Simulation summary

With PET-OMAD-S (machine-learned potential), we obtain for Ag2BaSe2SnTe2 [Fmm2, orthorhombic] a volume of 29.9 A^3/atom. Calculations on Al2AsB2Sb3 [Fmm2, orthorhombic] with r2SCAN meta-GGA yield a volume of 22.2 A^3/atom. With DFT-LDA, we obtain for Ge2Mn [I4/mmm, tetragonal] a volume of 13.3 A^3/atom. With vdW-DF3-opt2, we obtain for CaCu4P2 [R-3m, rhombohedral] a volume of 14.6 A^3/atom.